Computed values

bare Mo(110) versus amorphous Si3N4 with 4.3 NH2 and 4.3 NH per nm², initial uptake of bis(tert-butylimido)bis(dimethylamido)molybdenum after the inhibitor bis(dimethylamino)dimethylsilane (100 Pa; a full layer wherever it stays), precursor at 10 Pa by transition-state theory on r2SCAN+rVV10 (no better than guessing on published processes) (remark: this method missed its lab check on sticking probabilities; first steps on ideal surfaces, not a film's selectivity; one patch of a glass that a learned potential made; the slab has a lower form; this approach missed its lab check on selectivity; uptake on Mo(110) is rough) => lg of the substrate-to-substrate uptake rate ratio, Mo(110) divided by Si₃N₄, T = 150 °C -35.1, lg of the substrate-to-substrate uptake rate ratio, Mo(110) divided by Si₃N₄, T = 250 °C -28.7, lg of the substrate-to-substrate uptake rate ratio, Mo(110) divided by Si₃N₄, T = 350 °C -24.4